DFT results

We ran LDA on a (110)-oriented Al$_{2}$Ni$_{2}$PtRu surface (space group P4mm, no. 99) (7.9 Å film) (remark: doubtful: it includes the strain energy of another functional's geometry) and found that its surface energy is 2.35 J/m^2. We ran PBEsol on a (110)-oriented ScV$_{2}$ surface (space group I4/mmm, no. 139) (9.0 Å film) and found that its surface energy is 2.09 J/m^2. When the (101) surface of MoSi2-type Ti2Pd (space group I4/mmm) (11.8 Å film) is calculated with r²SCAN, the surface energy is 2.21 J/m^2. When the (100) surface of NbPt (space group Pmma) (6.9 Å film) is calculated with r²SCAN, the surface energy is 2.30 J/m^2. We ran PBEsol on a (100)-oriented AlLaZn$_{3}$ surface (space group I4mm, no. 107) (8.6 Å film) and found that its surface energy is 1.29 J/m^2. When a (110)-oriented Ag$_{2}$Au$_{3}$ surface (space group I4/mmm, no. 139) (8.1 Å film) is calculated with HSE06 (remark: doubtful: it includes the strain energy of another functional's geometry), the surface energy is 0.94 J/m^2. When the (100) surface of alpha-Sr2VO4 (space group I4/mmm) (3.8 Å film) is calculated with PBEsol, the surface energy is 0.96 J/m^2. We ran PBEsol on a (001)-oriented Pd$_{8}$Pt surface (space group I4/mmm, no. 139) (3.9 Å film) and found that its surface energy is 1.96 J/m^2. When a (100)-oriented Cu$_{2}$O surface (space group P4$_{3}$2$_{1}$2, no. 96) (3.7 Å film) is calculated with r²SCAN (remark: doubtful: a label or description may not fit the structure that was computed), the surface energy is 0.69 J/m^2. When the (10-10) surface of MgVN2 (space group R-3m) (6.7 Å film) is calculated with mBEEF (remark: doubtful: it includes the strain energy of another functional's geometry), the surface energy is 2.45 J/m^2. We ran SevenNet-l3i5 (machine-learned potential) on a (110)-oriented AgIn$_{5}$ surface (space group P4/mmm, no. 123) (6.9 Å film) and found that its surface energy is 0.32 J/m^2. We ran HSE06 on the (010) surface of Zr2IrP (space group P21/m) (7.6 Å film) (remark: doubtful: it includes the strain energy of another functional's geometry) and found that its surface energy is 1.99 J/m^2.